Compound  Space group  Functional  Volume per atom [Å^3/atom]
ordered AlP₀.₅As₀.₅  R3m, #160  LDA  21.2